Q: What does r²SCAN give for D019 WCo3 (P63/mmc) ((10-10) plane strained biaxially by +0.8%)?
A: The electronic DOS in a window of about ±0.2 eV centered on the Fermi energy is 0.556 states/eV per atom, the spin polarization ratio near the Fermi energy is 15.51 % and the maximum site-projected spin moment is 0.841 Bohr magnetons.